Computed values

At the DFT (LDA) level, ordered BaScAgS$_2$Te$_{0.5}$Se$_{0.5}$ [Amm2] (remark: doubtful: it includes the strain energy of another functional's geometry) shows an excess enthalpy over a mechanical mixture of Cmcm BaScAgS$_2$Se and Cmcm BaScAgS$_2$Te of 7.133 meV per atom.